DFT results

crystal  space group  method  net spin moment [μ_B/atom]
Na5ICl4  I4/m  r²SCAN  0.00
LuRbS2  R-3m  r²SCAN+rVV10  0.00
In4Rh4La  P4/nmm  r²SCAN  0.00
GaPbBaF7  C2/m  r²SCAN  0.00